DFT results

Q: What does r²SCAN+rVV10 give for Hg2SnGeAs4 (I-4)?
A: The CIE 1976 lightness is 68, the a* is 4, the CIELAB b* is -2 and the chroma (C*_ab) is 4.

Q: What does r2SCAN give for Y₅AlSe₄ (I4/m)?
A: The CIE 1976 lightness is 66, the a* is 2, the CIELAB b* is 2 and the chroma (C*_ab) is 3.

Task: estimate the r2SCAN result for TiSnSe₂ (P6₃/mmc).
Answer: CIE 1976 lightness 76, a* -5, CIELAB b* 16 and chroma (C*_ab) 17

Q: What does r2SCAN give for Pt₂ZrSi (Cmcm)?
A: The CIE 1976 lightness is 78, the a* is -2, the CIELAB b* is 1 and the chroma (C*_ab) is 2.

Task: estimate the r²SCAN+rVV10 result for Sn5AsTe4 (I4).
Answer: CIE 1976 lightness 88, a* 3, CIELAB b* 3 and chroma (C*_ab) 4

Task: estimate the r2SCAN result for Ca₂In₆Sn (P-3m1).
Answer: CIE 1976 lightness 86, a* 2, CIELAB b* -1 and chroma (C*_ab) 2

Task: estimate the r2SCAN result for Ca₂ZnIn₃ (Pmm2).
Answer: CIE 1976 lightness 83, a* 1, CIELAB b* 11 and chroma (C*_ab) 11

Task: estimate the r2SCAN result for Nb2Ru3Zn2 (C2/m).
Answer: CIE 1976 lightness 80, a* 1, CIELAB b* -1 and chroma (C*_ab) 2

Q: What does r2SCAN give for ErZnSn₂ (P4/nmm)?
A: The CIE 1976 lightness is 80, the a* is -1, the CIELAB b* is -3 and the chroma (C*_ab) is 3.

Task: estimate the r2SCAN result for Mg₅Ga₂ (C2/c).
Answer: CIE 1976 lightness 89, a* -2, CIELAB b* -1 and chroma (C*_ab) 2

Q: What does r2SCAN give for Y₃RuZn₂ (P4/mmm)?
A: The CIE 1976 lightness is 77, the a* is -2, the CIELAB b* is 7 and the chroma (C*_ab) is 7.

Q: What does r2SCAN give for Ca₂YInO (P4/mmm)?
A: The CIE 1976 lightness is 73, the a* is 0.00, the CIELAB b* is -1 and the chroma (C*_ab) is 1.